{"formula": "LiAgRhF5", "sg": "C2/c", "xc": "r2SCAN", "principal EFG component Vzz at the Li site [×10²¹ V/m²]": 0.055, "lithium electric field gradient (EFG) asymmetry parameter": 0.66, "size of the Li NMR quadrupolar coupling CQ [MHz]": 0.053, "highest-frequency Li NQR line [MHz]": 0.028, "principal EFG component Vzz at the Ag site [×10²¹ V/m²]": 8.42, "silver electric field gradient (EFG) asymmetry parameter": 0.48}